* Ba4O3 [P-43m], Ba vacancy: r2SCAN+rVV10 with HSE06 band edges (remark: further charges may be stable) (-2/-1) defect level above the top of the valence band 0.36 eV, (-2/-1) defect level below the bottom of the conduction band 0.09 eV
* GeNb2O6 [Cc, No. 9], tungsten substituting for niobium, site 4a: 0.33 0.26 0.02: r2SCAN with HSE06 band edges (remark: further charges may be stable) PL FWHM (300 K, hole capture, initial charge 0) 0.45 eV
* GaAs, oxygen substituting for arsenic adjacent to tellurium substituting for arsenic: HSE06 hybrid DFT (remark: the host may rearrange around O_As–Te_As(0)) net spin moment at charge 0 0 μB
* AuAlSe2 [Ibam, No. 72], selenium-on-aluminum antisite, in the growth regime where the defect forms most readily: r2SCAN+rVV10 with HSE06 band edges (remark: further charges may be stable) defect formation energy ΔH_D,q (q = +1, E_F = E_V) 2.35 eV, defect formation energy ΔH_D,q (q = 0, E_F = E_V) 2.02 eV, defect formation energy ΔH_D,q (q = -1, E_F = E_V) 2.42 eV, defect formation energy ΔH_D,q (q = -2, E_F = E_V) 3.93 eV, defect formation energy ΔH_D,q (q = -3, E_F = E_V) 5.21 eV
* fluorite-type PbF2(110), top layer a half-occupied layer of PbF2, then PbF2, from the bulk band edges: HSE06 hybrid DFT conduction band minimum below the vacuum level 1.54 eV
* C8H14ClGaN6S2 [P-1], H vacancy, site 2i at 0.22 0.23 0.76: r2SCAN+rVV10 with HSE06 band edges 0–0 transition energy for hole capture starting from charge state -1 1.88 eV, reorganization energy for hole capture by the q = -1 defect 0.37 eV, ⟨ħω⟩ (h⁺ capture, initial q = -1) 112 meV, classical barrier for nonradiative hole capture in charge state -1 1.52 eV, emission peak energy for radiative hole capture in charge state -1 1.50 eV, PL FWHM (300 K, hole capture, initial charge -1) 0.49 eV
* MgGeTeO6 [P-31c, No. 163], magnesium-on-germanium antisite: r2SCAN with HSE06 band edges (-2/-1) defect level above the top of the valence band 2.44 eV, (-2/-1) defect level below the bottom of the conduction band 2.28 eV
* Ba2PtIn [Cm, No. 8]: r2SCAN+rVV10 calculated monolayer band gap 0.00 eV
* C4H14F2N2O10P2U2 [P-1], (10-2) surface, ending in OF over 2 H, from the bulk band edges: r2SCAN+rVV10 conduction band minimum below the vacuum level 4.49 eV
* BaGe7P12(10-11) [R-3, No. 148], top layer Ge, then P, from the bulk band edges: r2SCAN meta-GGA ionisation energy 5.29 eV
* La6SiP4(001) [Cmcm, No. 63], top layer La, then P: r2SCAN+rVV10 work function 2.59 eV
* Ca4GeP4 [P4_2/nmc, No. 137], vacant germanium site: r2SCAN with HSE06 band edges (remark: further charges may be stable) (0/+2) defect level above the top of the valence band 0.67 eV, (0/+2) defect level below the bottom of the conduction band 0.14 eV
* m-ZrO2, scandium substituting for zirconium adjacent to a vacant oxygen site: PBE0 (+1/+2) defect level above the top of the valence band 0.72 eV, (0/+1) defect level above the top of the valence band 4.39 eV, (-1/0) defect level above the top of the valence band 4.85 eV
* Dy2OS2 [Pnma, No. 62], oxygen-on-sulfur antisite, crystallographic site 4c, frac. coords. [0.4, 0.25, 0.01]: r2SCAN with HSE06 band edges (remark: 4f levels left out) (0/+1) defect level above the top of the valence band 0.23 eV, (0/+1) defect level below the bottom of the conduction band 2.90 eV
* olivine-type Mg2GeS4, nitrogen substituting for sulfur, crystallographic site 4c, frac. coords. [0.41, 0.25, 0.28]: r2SCAN with HSE06 band edges full width at half maximum of the emission band at 300 K for electron capture at charge 0 0.55 eV
* Ag2SnTeSe2(110) [Cmc2_1, No. 36], top layer a half-occupied layer of Se, then Ag, from the bulk band edges: HSE06 hybrid DFT conduction band minimum below the vacuum level 4.95 eV